At the r2SCAN on r2SCAN+rVV10 geometries level, a surface Ti atom (bonded to 8 Si, and to O of the adsorbate; level with the adsorbate-free surface's top heavy atom) beside intact adsorbed H2O on clean C54-TiSi2(001) (0.64 nm⁻² coverage) (remark: the thin slab distorts; the surface is metastable, as it has a lower form) shows a Bader charge of Ti (ground state) of 1.32 e and a Bader charge of Ti (with the core hole, counting its charge) of 0.92 e.